Computed values

Formula  Space group  Case  Functional  Result
ScPd6Sb  P4/mmm  +1.2% biaxial strain in the (100) plane  GGA-PBEsol  DOS within ~0.2 eV of E_F 0.324 states/eV per atom; energy relative to the unstrained structure 4.113 meV atom⁻¹; mean in-plane normal stress in the tension-positive convention 3.526 GPa
CaRhSe3  Cmcm  -  GGA-PBEsol  DOS within ~0.2 eV of E_F 0.460 states/eV per atom
YMnPdGe2  I-4m2  -  r²SCAN  DOS within ~0.2 eV of E_F 0.332 states/eV per atom; DOS spin polarization near E_F -2.23 %; maximum site-projected spin moment 3.636 Bohr magnetons
BaRu2SbP  I4mm, No. 107  -  r²SCAN  DOS within ~0.2 eV of E_F 0.398 states/eV per atom; G_H 39.39 GPa; isotropic Young's modulus in the Voigt–Reuss–Hill (VRH) scheme 101.2 GPa; C11 159.9 GPa; C12 74.57 GPa; C13 56.61 GPa
Hf5Mn4Co  P4/mmm, No. 123  on the lattice of Ti5Mn4Co  r²SCAN  DOS within ~0.2 eV of E_F 0.845 states/eV per atom
Sr2Pt4Si3  I-4m2  -  r²SCAN-L  DOS within ~0.2 eV of E_F 0.584 states/eV per atom
CuLaPd  P-62m, No. 189  -  r²SCAN  DOS within ~0.2 eV of E_F 0.502 states/eV per atom
SrRu2Ga5  Immm, No. 71  -  GGA-PBEsol  DOS within ~0.2 eV of E_F 0.493 states/eV per atom; G_H 32.02 GPa; isotropic Young's modulus in the Voigt–Reuss–Hill (VRH) scheme 84.55 GPa; Hill-averaged Poisson ratio 0.320; speed of sound (longitudinal, polycrystalline) 4.075 km/s; v_t (polycrystal) 2.095 km/s
Pt2GeSi  P4/nmm, No. 129  on the lattice of Ni2GeSi  rSCAN  DOS within ~0.2 eV of E_F 0.097 states/eV per atom
Ti6O  P-31m  -1% uniaxial strain along [0001]  optB86b-vdW  DOS within ~0.2 eV of E_F 0.774 states/eV per atom
AgSn  P6_3/mmc, No. 194  -  LDA  DOS within ~0.2 eV of E_F 0.348 states/eV per atom; average electron speed at the Fermi level 11.75 10⁵ m/s; energy relative to the CsCl-type phase -115.5 meV atom⁻¹
Ni2Se  Cmcm, No. 63  -1% uniaxial strain along [001]  LDA  DOS within ~0.2 eV of E_F 1.123 states/eV per atom
SnPt2SSe5  P3m1, No. 156  -  LDA  DOS within ~0.2 eV of E_F 0.133 states/eV per atom
PdGe  Cmcm, No. 63  on the lattice of PdSb  LAK  DOS within ~0.2 eV of E_F 0.724 states/eV per atom; average electron speed at the Fermi level 5.696 10⁵ m/s
MnP-type MoAs  -  -2% biaxial strain in the (001) plane  LDA  DOS within ~0.2 eV of E_F 0.594 states/eV per atom
CaMgCu2Al2  P-3m1, No. 164  -  TM  DOS within ~0.2 eV of E_F 0.397 states/eV per atom